At the r2SCAN+D4, for the best-conducting or the mean polarisation level, rhombohedral Y₅N₃F₄ in No. 166 shows an energy of the lowest plasmon for the best-conducting or the mean polarisation of 2.41 eV.
At the r2SCAN+rVV10, for the best-conducting or the mean polarisation level, trigonal Y₂LaSr₂Se₄I₂ in No. 156 shows an energy of the lowest plasmon for the best-conducting or the mean polarisation of 1.82 eV.
At the PBEsol, for the best-conducting or the mean polarisation level, trigonal BSb₃N in No. 150 (wavelength: 633, thickness: 10) shows an energy of the lowest plasmon for the best-conducting or the mean polarisation of 4.56 eV.
At the r2SCAN, for the best-conducting or the mean polarisation level, tetragonal AlZn₂CuPd₂ in No. 123 (remark: above a zero of ε1 at 2.99 eV that is too damped to count) shows an energy of the lowest plasmon for the best-conducting or the mean polarisation of 15.90 eV.
At the r2SCAN, for the best-conducting or the mean polarisation level, Ba2WO4 in I4/mmm shows an energy of the lowest plasmon for the best-conducting or the mean polarisation of 0.85 eV.
According to r2SCAN+rVV10, for the best-conducting or the mean polarisation, tetragonal WTi₂Zr₂Ba₅N₁₀ in No. 75 (wavelength: 1550, thickness: 10) (remark: above a zero of ε1 at 0.99 eV that is too damped to count) has an energy of the lowest plasmon for the best-conducting or the mean polarisation of 12.02 eV.
At the r2SCAN, for the best-conducting or the mean polarisation level, trigonal Ga₂Zn₇Cu₉ in No. 162 shows an energy of the lowest plasmon for the best-conducting or the mean polarisation of 13.88 eV.
At the r2SCAN, for the best-conducting or the mean polarisation level, tetragonal Cd₂Mg₄Ba in No. 136 shows an energy of the lowest plasmon for the best-conducting or the mean polarisation of 8.81 eV.
At the r2SCAN+rVV10, for the best-conducting or the mean polarisation level, rhombohedral SnCuNiMg₂Sb in No. 160 (remark: above a zero of ε1 at 2.05 eV that is too damped to count) shows an energy of the lowest plasmon for the best-conducting or the mean polarisation of 14.83 eV.
At the PBEsol, for the best-conducting or the mean polarisation level, cubic InCa₃O₄ in No. 221 (wavelength: 633, thickness: 10) shows an energy of the lowest plasmon for the best-conducting or the mean polarisation of 1.45 eV and a photon energy at which transitions between bands give an ε2 of 1 for the best-conducting or the mean polarisation of 2.57 eV.
At the r2SCAN, for the best-conducting or the mean polarisation level, LiCa2Ge6 in Amm2 shows an energy of the lowest plasmon for the best-conducting or the mean polarisation of 15.50 eV.
According to r2SCAN, for the best-conducting or the mean polarisation, monoclinic In₂NiBa₆ in No. 14 (wavelength: 633, thickness: 10) (remark: above a zero of ε1 at 0.29 eV that is too damped to count) has an energy of the lowest plasmon for the best-conducting or the mean polarisation of 7.93 eV.
At the r2SCAN+rVV10, for the best-conducting or the mean polarisation level, Sb2Te in P-3m1 (remark: above a zero of ε1 at 0.86 eV that is too damped to count) shows an energy of the lowest plasmon for the best-conducting or the mean polarisation of 16.46 eV.
At the r2SCAN, for the best-conducting or the mean polarisation level, tetragonal Be₄Cu₃Pt in No. 139 (remark: above a zero of ε1 at 3.55 eV that is too damped to count) shows an energy of the lowest plasmon for the best-conducting or the mean polarisation of 16.74 eV.
At the r2SCAN, for the best-conducting or the mean polarisation level, Hf27N26 in Fm-3m (remark: above a zero of ε1 at 3.53 eV that is too damped to count) shows an energy of the lowest plasmon for the best-conducting or the mean polarisation of 16.66 eV.
At the r2SCAN, for the best-conducting or the mean polarisation level, hexagonal Al₄Ho₅ in No. 193 (remark: above a zero of ε1 at 0.34 eV that is too damped to count) shows an energy of the lowest plasmon for the best-conducting or the mean polarisation of 13.82 eV.
According to PBEsol, for the best-conducting or the mean polarisation, tetragonal SnLi₃Te in No. 129 (wavelength: 555, thickness: 200) (remark: above a zero of ε1 at 0.77 eV that is too damped to count) has an energy of the lowest plasmon for the best-conducting or the mean polarisation of 12.82 eV.
At the r2SCAN, for the best-conducting or the mean polarisation level, YMg3Hf12C4N12 in Fmm2 (remark: above a zero of ε1 at 1.97 eV that is too damped to count) shows an energy of the lowest plasmon for the best-conducting or the mean polarisation of 20.15 eV.
According to r2SCAN, for the best-conducting or the mean polarisation, orthorhombic LaBaCsTe₇ in No. 63 (remark: above a zero of ε1 at 3.45 eV that is too damped to count) has an energy of the lowest plasmon for the best-conducting or the mean polarisation of 10.98 eV.
According to r2SCAN, for the best-conducting or the mean polarisation, MgSc2Hf2TiN6 in C2/m has an energy of the lowest plasmon for the best-conducting or the mean polarisation of 1.84 eV.
At the r2SCAN, for the best-conducting or the mean polarisation level, La4NiTe4 in P-43m (remark: above a zero of ε1 at 1.67 eV that is too damped to count) shows an energy of the lowest plasmon for the best-conducting or the mean polarisation of 10.59 eV.
At the r2SCAN, for the best-conducting or the mean polarisation level, orthorhombic Sc₆YSe₈ in No. 71 shows an energy of the lowest plasmon for the best-conducting or the mean polarisation of 1.89 eV.
According to PBEsol, for the best-conducting or the mean polarisation, trigonal AlLa₂I₃ in No. 164 (wavelength: 555, thickness: 200) (remark: above a zero of ε1 at 0.97 eV that is too damped to count) has an energy of the lowest plasmon for the best-conducting or the mean polarisation of 14.19 eV.
At the r2SCAN+rVV10, for the best-conducting or the mean polarisation level, tetragonal CuLaPO in No. 129 shows an energy of the lowest plasmon for the best-conducting or the mean polarisation of 1.45 eV.